{"formula": "a 6-atom Mo cluster on Si(111), with one CH3 on each top Si atom", "case": "lowest heaped or upright form", "xc": "r2SCAN+rVV10", "shortest Mo-Mo distance within the cluster [Å]": 2.17, "shortest distance to a surface H atom [Å]": 2.14, "net Bader charge on the cluster [e]": 0.19, "net Hirshfeld spin moment on the cluster [μB]": 0.0, "adhesion energy against the free cluster frozen in this shape (positive if bound) [eV]": 1.53}
{"formula": "gas-phase dissociative ionization e⁻ + SiHEt3 → SiEt3⁺ + H + 2 e⁻", "xc": "CCSD(T)//ωB97X-D3(BJ)", "remark": "not checked against measurements", "thermochemical threshold energy at 0 K [eV]": 10.05}
{"formula": "aqueous-phase HF attack cleaving the Ge–N linkage of the Ge(OH)3-NHGe(OH)3 cluster representing an oxidized germanium nitride surface", "case": "3 additional explicit waters, etchant concentration 1 mol/L, associative mechanism, alternative to the lowest-energy path located", "xc": "LC-ωPBE-D3(BJ)/SMD//B3LYP-D4", "remark": "this method missed its lab check", "Gibbs energy barrier at 25 °C (largest rise from the reactants or any minimum reached first) [kJ/mol]": 39.2}
{"formula": "LaScO3 perovskite", "case": "(001) thin film at a biaxial misfit strain of 0%, Pnma symmetry, a ≤ b in pseudocubic notation, single-domain state at 0 K, mechanically clamped", "xc": "LDA", "remark": "not checked against measurements", "mean static permittivity": 29.9, "static permittivity normal to the film": 29.4, "static permittivity along a": 29.2, "static permittivity along b": 31.2, "static permittivity along c": 29.4}
{"formula": "gaseous CH2CHCHO", "case": "10 Pa in 100 Pa N2", "xc": "unimolecular rate theory on CCSD(T)//PBE0-D3(BJ)", "remark": "the same calculation in ωB97M-V missed its lab check on main-group rates; faster routes may be missing", "log10 of an upper bound on the total one-step unimolecular decomposition rate in s⁻¹ (100 °C)": -36.2, "log10 of an upper bound on the total one-step unimolecular decomposition rate in s⁻¹ (200 °C)": -24.9, "log10 of an upper bound on the total one-step unimolecular decomposition rate in s⁻¹ (300 °C)": -17.5, "log10 of an upper bound on the total one-step unimolecular decomposition rate in s⁻¹ (400 °C)": -12.3, "temperature at which an upper bound on the total one-step unimolecular decomposition rate reaches 0.01 s⁻¹ [°C]": 795}
{"formula": "isolated neutral Zr–Cd atom pair", "case": "lowest electronic state identified", "xc": "scalar-relativistic r2SCAN", "highest occupied orbital energy (0.7 Å apart) [eV]": -3.71, "highest occupied orbital energy (0.8 Å apart) [eV]": -3.12, "highest occupied orbital energy (0.9 Å apart) [eV]": -3.23, "highest occupied orbital energy (1 Å apart) [eV]": -3.52, "highest occupied orbital energy (1.1 Å apart) [eV]": -3.76, "highest occupied orbital energy (1.2 Å apart) [eV]": -3.87}
{"formula": "oxygen vacancy near the Al2O3/GaN(0001) interface", "case": "0.8 Å into the amorphous Al2O3 from interface 1, the Ga face, (0001), of GaN against Al2O3, total charge 0, reaction: the O vacancy + H2 → 2 H on its cations", "xc": "HSE06 + transition-state theory with a kT/h prefactor", "remark": "one path at one site in one model; not checked against measurements", "log10 of the zero-point-corrected forward rate per second (at 125 °C)": -1.7, "log10 of the zero-point-corrected forward rate per second (at 400 °C)": 4.5, "log10 of the zero-point-corrected reverse rate per second (at 125 °C)": -13.2, "log10 of the zero-point-corrected reverse rate per second (at 400 °C)": -2.3}
{"formula": "gas-phase reaction SiI4 + H2O → SiI3(OH) + HI", "xc": "transition-state theory on ωB97M-V//PBE0-D3(BJ)", "remark": "not checked against measurements; the barrier from the reactants' complex may be much higher", "log10 of the rate per molecule in s⁻¹ under 100 Pa of the co-reactant (200 °C)": -5.4, "log10 of the rate per molecule in s⁻¹ under 100 Pa of the co-reactant (300 °C)": -3.9, "log10 of the rate per molecule in s⁻¹ under 100 Pa of the co-reactant (400 °C)": -2.8}